Crystal	Case	Theory	Remark	Result
interstitial H near the interface of Si3N4 on the polar faces of GaN	z = 4.9 Å into the GaN from interface 2, GaN N face (000-1) against Si3N4, coordination 1 N (q = +1) and 3 Ga (q = -1)	HSE06	one site in one model; one charge is only metastable; this method missed its lab check	transition level above valence band of GaN (+1/0) 4.46 eV; transition level below conduction band of GaN (+1/0) -1.25 eV; transition level above valence band of amorphous Si3N4 (+1/0) 4.21 eV; transition level below conduction band of amorphous Si3N4 (+1/0) 0.24 eV; transition level above valence band of GaN (+1/-1) 3.23 eV; transition level below conduction band of GaN (+1/-1) -0.02 eV
vacant N site near the boundary between HfO2 and GaN(0001)	1.5 Å into the GaN from its (0001) gallium-face interface with HfO2 (interface 1)	r2SCAN	one site in one model; the defect moves or rebonds away from this site; includes a wider rearrangement of the stack; the same calculation in HSE06 missed its lab check	transition level above valence band of GaN (+3/+1) 1.07 eV
a Ga vacancy near the interface of Al2O3 on GaN(0001)	0.8 Å into the GaN from interface 1, the Ga face, (0001), of GaN against Al2O3	HSE06	one site in one model; a metastable level; the defect moves or rebonds away from this site; includes a wider rearrangement of the stack; this method missed its lab check	transition level above valence band of GaN (+2/+1) 1.95 eV
Si on Ga's site with added H near the interface of pseudomorphic Al0.25Ga0.75N on GaN(0001)	3.6 Å into the GaN from its (0001) gallium-face interface with Al0.25Ga0.75N (interface 1)	r2SCAN	one site in one model; one charge is only metastable; the passivant doesn't stay bonded at the defect; the same calculation in HSE06 missed its lab check	transition level above valence band of GaN (+2/+1) 2.77 eV
V_O–2H complex near the interface of SiO2 on the polar GaN faces	a-SiO2/GaN(000-1) N-face, interface 2, 1.4 Å into the a-SiO2	TASK	one site in one model; a metastable level in HSE06; the same calculation in HSE06 missed its lab check	transition level above valence band of GaN (+1/0) 1.30 eV
O_i near the Al2SiO5/GaN(0001) interface	1.3 Å into the GaN from interface 2, the N face, (000-1), of GaN against Al2SiO5, bonded to 4 Ga at charge +2, bonded to 3 Ga at charge -2	HSE06	one site in one model; a metastable level; this method missed its lab check	transition level above valence band of GaN (+1/0) 1.18 eV; transition level below conduction band of GaN (+1/0) 2.03 eV; transition level above valence band of amorphous Al2SiO5 (+1/0) 2.13 eV; transition level below conduction band of amorphous Al2SiO5 (+1/0) 3.58 eV
missing nitrogen atom near the interface of Al0.5Ga0.5N coherently grown on GaN(0001)	Al0.5Ga0.5N side of interface 1, which is the Ga-polar (0001) face of GaN, 6.0 Å in, 2 Al + 2 Ga nearest neighbours	r2SCAN	one site in one model; the same calculation in HSE06 missed its lab check	transition level above valence band of GaN (+3/+1) 0.14 eV